Calculated properties

- argutite (GeO2), Ir_Ge, charge state +1, spin S = 1, roughly D2h local symmetry: PBEsol on HSE06 geometries total germanium spin population 0.01 electrons, total iridium spin population 0.99 electrons, total oxygen spin population 1.00 electrons
- α-Ge, V_Ge–S_Ge, measured cell parameters, net charge -1, electron spin 1/2, defect symmetry close to Cs: PBEsol on HSE06 geometries (remark: probably depends on the cell's size; sensitive to the k-mesh) total germanium spin population 0.99 electrons, total sulfur spin population 0.01 electrons
- zinc-blende Si0.5Ge0.5, Zn_i, atomically ordered alloy, net charge +1, electron spin 1/2, point symmetry close to -43m: HSE06 total germanium spin population 0.34 electrons, total silicon spin population 0.44 electrons, total zinc spin population 0.22 electrons
- monoclinic ZrO2 (P21/c), Ge on Zr's site next to Ge on Zr's site, charge -1, spin 1/2, about C1 symmetry: PBEsol on HSE06 geometries (remark: this charge is never the stable one) total germanium spin population 0.42 electrons, total oxygen spin population 0.51 electrons, total zirconium spin population 0.06 electrons